Within r²SCAN, the NiAl/c-BN(001) interface is found to have an interface energy of 3.79 J/m².
Within r²SCAN, BiSi on amorphous ZrO2 (remark: a learned potential made the glass; this method failed a lab check: effective work function on HfO₂) is found to have an effective work function of 4.223 eV.
the SrGeO3(10-1) [C2/c]/NdCuS2(001) [P21/c] interface was studied in r2SCAN+rVV10, where its work of separation equals 0.98 J/m², its shortest distance across equals 2.33 Å and its interface dipole equals -0.80 eV.
the Ag(100) [Fm-3m]/LuS(100) [Fm-3m] interface was studied in r2SCAN+rVV10, where its work of separation equals 1.43 J/m², its shortest distance across equals 2.90 Å and its contact potential equals 1.88 eV.
Within HSE06 + SOC, the interface of AlAs with Al0.3125Ga0.6875As0.5625P0.4375, (110) orientation, at the in-plane lattice constant of GaAs is found to have an electron barrier from the first layer into the second of 0.222 eV, a hole barrier from the first layer into the second of -0.243 eV, a calculated first layer's gap of 1.969 eV and a calculated second layer's gap of 1.947 eV.
Within r2SCAN+rVV10, the MgCl2(0001) [P-3m1]/SnO2(100) [P42/mnm] interface is found to have a work of separation of 0.23 J/m², a shortest distance across of 3.13 Å and an interface dipole of -0.31 eV.
F-43m CdS(100) on I-42d MgGeP2(001) was studied in r2SCAN+rVV10 with HSE06 band edges (remark: not checked against measurements), where its valence offset (film less substrate) equals -0.50 eV and its conduction offset (film less substrate) equals -0.48 eV.
the Zr3O(10-11) [R-3c]/PtSi(011) [Pnma] interface was studied in r2SCAN+rVV10, where its work of separation equals 3.53 J/m², its shortest distance across equals 2.61 Å and its contact potential equals -1.77 eV.
Within r2SCAN+rVV10, Al3Sc(111) bonded to Al-terminated V2AlC(0001) is found to have a work of separation of 2.47 J/m², a work of adhesion (at most twice the metal's surface energy) of 2.47 J/m², a contact angle of 50 degrees and a spacing of 2.41 Å.
Within r²SCAN, the Sc3CoC4/Ge(111) interface is found to have an interface energy of 0.36 J/m².
Within dielectric-dependent PBE0, an AlGaAs2 channel with an amorphous Si0.7Hf0.3O1.71N0.19 dielectric (remark: a learned potential made the glass; this method failed its lab check) is found to have a calculated insulator gap of 7.591 eV.
Within r2SCAN+rVV10 with HSE06 band edges, the Pt3Sn(111)–1L ZrS2 interface (remark: this method failed a lab check: a barrier's change between two contacts, against spectra) is found to have an electron barrier of 0.475 eV and a hole barrier of 1.511 eV.
Within r2SCAN+rVV10, the Rb2PtS2(001) [Immm]/HfZrO4(001) [P-1] [baddeleyite (001)] interface is found to have a work of separation of 0.38 J/m², a shortest distance across of 2.86 Å and an interface dipole of -1.60 eV.
Within a dielectric-dependent hybrid + SOC, Sr0.5Pb0.5Zr0.25Sn0.75O3/Sr0.5Pb0.5ZrO3 on Sr0.5Pb0.5ZrO3(001) is found to have a hole barrier from the first layer into the second of -0.347 eV, a calculated first layer's gap of 4.266 eV and a calculated second layer's gap of 4.310 eV.
Within r2SCAN+rVV10, the Ni2B(101) [I4/mcm]/InGaP2(001) [P-4m2] [zincblende (100)] interface is found to have a shortest distance across of 2.10 Å and an interface dipole of 0.29 eV.
the TiRu/α-Ga2O3(0001) interface was studied in r2SCAN with HSE06 band edges (remark: this method failed its lab check), where its electron barrier equals 0.18 eV and its hole barrier equals 4.45 eV.
the NdHg(110) [Pm-3m]/AuZn(110) [Pm-3m] interface was studied in r2SCAN+rVV10, where its work of separation equals 2.30 J/m², its shortest distance across equals 2.81 Å and its contact potential equals -1.55 eV.
Fe(110) on LiAlO2(100) (γ-LiAlO2 structure) was studied in r2SCAN+rVV10 (remark: this method failed a lab check: a work of adhesion's change between two substrates), where its contact angle equals 136 degrees.
Within dielectric-dependent PBE0, a 1L MoS2 channel with an amorphous Dy2Zr2O7 dielectric (remark: a learned potential made the glass; this method failed its lab check; 4f levels left out) is found to have a calculated insulator gap of 5.776 eV.
Within r²SCAN, the TiSi2/GaN(0001) interface is found to have an interface energy of 0.62 J/m².
TiAl(101) [P4/mmm] on a La2Si2O7(100) [P21/c] substrate was studied in r2SCAN+rVV10 with HSE06 band edges (remark: this method failed a lab check: a barrier's change between two metals on one substrate), where its electron barrier equals 2.84 eV and its hole barrier equals 4.10 eV.
Si0.6875Ge0.28125Sn0.03125/Si0.5Ge0.5 on Si0.5Ge0.5(001) was studied in HSE06 + SOC, where its electron barrier from the first layer into the second equals 0.135 eV, its hole barrier from the first layer into the second equals -0.094 eV, its calculated first layer's gap equals 0.927 eV and its calculated second layer's gap equals 0.968 eV.
F-43m AlAs(110) on I-42d CuGaSe2(110) was studied in HSE06 (remark: this method missed its lab check), where its conduction offset (film less substrate) equals 0.53 eV.
Within r²SCAN, Sn substituting for Al or Ga at the Al0.25Ga0.75N/GaN(0001) interface (2.85×10¹⁴ cm⁻²) is found to have an energy relative to the main interface site (in place of Ga, in the interior of Al0.25Ga0.75N) of 0.06 eV.